First-principles data

## a-InGaZnO$_4$, O atom (bonded to 2 In and 1 Ga; 3.03 Å from the defect) at interstitial H (charge +1; as a hydroxyl; nearest metals Ga at 2.3 Å, In at 2.6 Å, Ga at 2.6 Å, Zn at 2.7 Å and Ga at 2.9 Å)
LAK on r²SCAN geometries results
remark: such values missed their lab check; a learned potential made the glass
¹⁷O quadrupolar coupling constant C_Q: 4.02 MHz

## gas-phase reaction SnMe3(NHMe) → SnMe3 + NHMe
a collision-limit estimate on CCSD(T)//PBE0-D3(BJ) results
remark: not checked against measurements
log10 of the upper-bound first-order rate constant (s⁻¹) in the high-pressure limit at 200 °C: -14.0
log10 of the upper-bound first-order rate constant (s⁻¹) in the high-pressure limit at 300 °C: -8.3
log10 of the upper-bound first-order rate constant (s⁻¹) in the high-pressure limit at 400 °C: -4.4

## wurtzite ZnO [P6$_3$mc], Mg hopping between interstitial positions, path: the lowest for long-range travel within one plane, charge +2
HSE06 results
remark: a rival form or path lies close; not checked against measurements
activation volume for migration (positive when the barrier increases with pressure): 2.0 Å^3
biaxial strain sensitivity of the activation energy for migration, (001) plane, tension positive: -10 meV/%
min. dE_m/dε over orientations (uniaxial stress ∥ [100], tensile ε > 0): -15 meV/%
highest change in migration barrier per unit tensile strain over all orientations, uniaxial stress along [100]: 13 meV/%

## gas-phase DI channel e⁻ + WHF$_4$ → 2e⁻ + WF$_4$⁺ + H
PBE0-D3(BJ)//ωB97X-D3(BJ) results
remark: not checked against measurements
thermochemical threshold at 0 K: 11.17 eV

## gaseous PH2F, name: fluorophosphine
r²SCAN-D4//ωB97X-D3(BJ) results
remark: this method's mean absolute error is over its lab check's limit
VIE: 10.43 eV

## amorphous mixed oxide of indium, gallium and zinc in the atomic proportions 1:1:2, O atom (bonded to 1 In, 1 Ga and 1 Zn; to 1 In, 1 Ga and 2 Zn without the defect; 3.69 Å from the defect) at interstitial H (charge -1; as a hydroxyl; nearest metals In at 2.5 Å, In at 2.6 Å, Zn at 2.6 Å, Zn at 2.8 Å and In at 2.9 Å)
r2SCAN results
remark: not checked against measurements; a learned potential made the glass; metals trap two of the electrons, and in HSE06 such forms are almost never as stable as charge +1; without the cell's charged background, about 0.2 eV higher per unit of positive charge; with the core hole its sign may differ
initial-state O 1s core-level binding energy shift relative to the O average in the defect-free film: -0.28 eV
initial-state contribution to the O 1s binding energy shift, referenced to the same atom with no defect present: -0.38 eV

## the gas-phase oxidative addition Ru(CH3)Cp(CO) + HI → RuH(CH3)CpI(CO)
ωB97X-D3(BJ) results
Hirshfeld charge of Ru in the first reactant: 0.32 e
length of the reacting I–H bond in the second reactant: 1.61 Å
I–H Mayer bond order in the second reactant (reacting bond): 0.99
Hirshfeld atomic charge q(I) in the second reactant: -0.06 e

## W [Im$\bar{3}$m], [111] compression with full transverse and shear relaxation
r2SCAN results
remark: past the first instability in r2SCAN
min. phonon freq. (18% compressive strain, small-supercell q-points, excl. Γ acoustic modes, imaginary if < 0): 1.17 THz
min. phonon freq. (20% compressive strain, small-supercell q-points, excl. Γ acoustic modes, imaginary if < 0): -1.91 THz
min. phonon freq. (30% compressive strain, small-supercell q-points, excl. Γ acoustic modes, imaginary if < 0): -8.94 THz